According to LC-ωPBE, ordered MgS0.2Se0.8 in I4/mmm, #139 has a computed smallest direct gap of 7.918 eV.

According to r2SCAN, B4P2AsSb in Pmm2, #25 has a computed smallest direct gap of 0.915 eV.